trigonal BaBi2CaLi2 in P-3m1 by r²SCAN+rVV10 => average electron effective mass 0.40 m_0
orthorhombic GeMgSr in Pnma by r²SCAN+rVV10 => m_h* along the heaviest direction 0.53 m_0, splitting between the top two valence bands at the VBM 0.21 eV, smallest vertical gap to the next band up among states near the conduction band edge 0.17 eV, minimum splitting between the top two valence bands near the VBM 0.00 eV, heavier-carrier mean m* 0.41 m_0, contrast in directionality between electrons and holes 11.4